In at the Σ3 (112)[1-10] symmetric tilt grain boundary in fcc Cu (substituting for Cu 2.5 Å from the boundary plane, one solute atom per 0.63 nm²) was studied in DFT (r2SCAN) (remark: this method missed its lab check), where its segregation energy ΔE_seg from a bulk Cu substitutional site (negative if bound) equals -0.12 eV.